tetragonal Sr2AgAu5Ga8 [I4mm, No. 107] by GGA-PBEsol → formation energy from the elements -0.42 eV atom⁻¹
monoclinic RuPtO4(010) surface [P2_1/c, No. 14], 9.0 Å film by optB86b-vdW → density of states N(E) averaged over approximately EF ± 0.2 eV 0.700 states/eV per atom
tetragonal Li4NpO5 [I4/m, No. 87], neutral O-site vacancy (next to 5 Li and 1 Np), 30-atom cell by GGA-PBEsol → total spin moment ms of the cell 5 μB
PtIn2, (101) film, about 11 Å thick, with Cd for the outermost In by r²SCAN → WF 4.32 eV